Calculated properties

| Formula | Symmetry | Functional | Result |
|---|---|---|---|
| rhombohedral AgHf₄N₃ | #166 | DFT (r2SCAN) | nearest neighbours (Hf–N) 2.22 Å; nearest neighbours (Ag–Hf) 2.98 Å |
| monoclinic La₅CoRh | #11 | DFT (r2SCAN) | nearest neighbours (La–Co) 2.60 Å; nearest neighbours (La–Rh) 2.78 Å |
| orthorhombic VRh₃Ge₂ | #74 | DFT (r2SCAN) | nearest neighbours (Rh–Ge) 2.49 Å; nearest neighbours (V–V) 2.55 Å |
| monoclinic CuIn₂F₈ | #12 | DFT (r2SCAN) | nearest neighbours (Cu–F) 1.84 Å; nearest neighbours (In–F) 2.06 Å |
| triclinic C₆H₆BBrO₂ | #2 | r2SCAN+rVV10 | nearest neighbours (H–O) 0.98 Å; nearest neighbours (C–H) 1.08 Å; nearest neighbours (B–O) 1.37 Å; nearest neighbours (C–C) 1.39 Å; nearest neighbours (C–Br) 1.90 Å |
| orthorhombic Eu₃IrO₇ | #63 | DFT (r2SCAN) | nearest neighbours (Ir–O) 1.95 Å; nearest neighbours (Eu–O) 2.24 Å |
| tetragonal Sc₅InSi₂ | #140 | DFT (r2SCAN) | nearest neighbours (Si–Si) 2.68 Å; nearest neighbours (Sc–Si) 2.75 Å; nearest neighbours (Sc–In) 3.06 Å |
| RuIrGa2 | P4/mmm | DFT (r2SCAN) | nearest neighbours (Ir–Ga) 2.60 Å; nearest neighbours (Ru–Ga) 2.60 Å |
| Sc4Nb2Ga3N3 | C2/c | DFT (r2SCAN) | nearest neighbours (Nb–N) 2.13 Å; nearest neighbours (Sc–N) 2.18 Å; nearest neighbours (Ga–Ga) 2.75 Å |
| orthorhombic USCl₉ | #19 | r2SCAN+rVV10 | nearest neighbours (S–Cl) 2.00 Å; nearest neighbours (U–Cl) 2.50 Å |
| monoclinic RhTi₂Te₄ | #12 | DFT (r2SCAN) | nearest neighbours (Rh–Te) 2.71 Å; nearest neighbours (Ti–Te) 2.73 Å |
| Sc2MgCo2 | P4/m | DFT (r2SCAN) | nearest neighbours (Mg–Co) 2.64 Å; nearest neighbours (Sc–Co) 2.65 Å |
| tetragonal TaSi₂ | #139 | DFT (r2SCAN) | nearest neighbours (Si–Si) 2.67 Å; nearest neighbours (Ta–Si) 2.69 Å |
| Y4RuIr2 | R-3m | DFT (r2SCAN) | nearest neighbours (Y–Ir) 2.93 Å; nearest neighbours (Y–Ru) 2.93 Å |
| trigonal CoCu₃Ga₆ | #156 | DFT (r2SCAN) | nearest neighbours (Co–Ga) 2.39 Å; nearest neighbours (Cu–Ga) 2.40 Å |
| tetragonal Cs₂KPdF₆ | #139 | DFT (r2SCAN) | nearest neighbours (Pd–F) 1.97 Å; nearest neighbours (K–F) 2.53 Å; nearest neighbours (Cs–F) 3.19 Å |
| orthorhombic UTeO₅ | #57 | r2SCAN+rVV10 | nearest neighbours (U–O) 1.80 Å; nearest neighbours (Te–O) 1.88 Å |
| monoclinic Co₇Sb₂O₁₂ | #5 | r2SCAN+U | nearest neighbours (Co–O) 1.91 Å; nearest neighbours (Sb–O) 1.96 Å |
| tetragonal Sc₂Au₂Sn | #127 | DFT (r2SCAN) | nearest neighbours (Au–Au) 2.79 Å; nearest neighbours (Sc–Au) 2.80 Å; nearest neighbours (Au–Sn) 2.98 Å |
| tetragonal MnAu | #123 | DFT (r2SCAN) | nearest neighbours (Mn–Au) 2.78 Å |
| triclinic ZnFeP₂O₇ | #2 | r2SCAN+U | nearest neighbours (P–O) 1.50 Å; nearest neighbours (Fe–O) 1.94 Å; nearest neighbours (Zn–O) 1.97 Å |
| triclinic C₁₂H₁₈N₈O₆ | #2 | r2SCAN+rVV10 | nearest neighbours (H–N) 1.02 Å; nearest neighbours (C–H) 1.08 Å; nearest neighbours (O–N) 1.24 Å; nearest neighbours (C–N) 1.32 Å |
| ScPd2Ga | Fm-3m | DFT (r2SCAN) | nearest neighbours (Pd–Ga) 2.74 Å; nearest neighbours (Sc–Pd) 2.74 Å |
| trigonal PbYPuO₆ | #163 | r2SCAN+U | nearest neighbours (Pu–O) 2.01 Å; nearest neighbours (Y–O) 2.27 Å; nearest neighbours (Pb–O) 2.55 Å |
| orthorhombic Na₂GaVF₈ | #65 | r2SCAN+U | nearest neighbours (Ga–F) 1.82 Å; nearest neighbours (V–F) 1.87 Å; nearest neighbours (Na–F) 2.21 Å |
| Co3P6O20 | C2221 | r2SCAN+U | nearest neighbours (P–O) 1.49 Å; nearest neighbours (Co–O) 1.83 Å |
| monoclinic Y₆As₃TeSe₂ | #12 | r2SCAN+rVV10 | nearest neighbours (Y–As) 2.80 Å; nearest neighbours (Y–Se) 2.95 Å; nearest neighbours (Y–Te) 3.05 Å |
| monoclinic RbNaRe₂O₈ | #12 | DFT (r2SCAN) | nearest neighbours (Re–O) 1.73 Å; nearest neighbours (Na–O) 2.48 Å; nearest neighbours (Rb–O) 2.81 Å |
| monoclinic VH₂P₃O₁₀ | #14 | r2SCAN+U | nearest neighbours (H–O) 0.98 Å; nearest neighbours (P–O) 1.49 Å; nearest neighbours (V–O) 1.95 Å |
| Rb6AgCl5 | C2/m | r2SCAN+rVV10 | nearest neighbours (Rb–Cl) 3.20 Å; nearest neighbours (Rb–Ag) 3.44 Å |
| tetragonal Sc₂HfGa₉ | #123 | DFT (r2SCAN) | nearest neighbours (Sc–Ga) 2.86 Å; nearest neighbours (Ga–Ga) 2.87 Å; nearest neighbours (Hf–Ga) 2.88 Å |
| rhombohedral Ni₃Zn₂As | #166 | DFT (r2SCAN) | nearest neighbours (Ni–As) 2.28 Å; nearest neighbours (Zn–Zn) 2.59 Å |